Computed values

- copper hydrogen phosphate (022̄1) [R3̄], terminated by O (out of CuO) over H, 3 O, P, Cu (out of CuO), O, O, HPO, CuO, Cu, HPO, O, 2 O, 2 O, O, HPO, Cu, CuO, HPO, O, O and CuO: r²SCAN offset of the empty surface band minimum below the bulk CBM 0.45 eV, tensile surface stress τ averaged over in-plane directions 0.1 N/m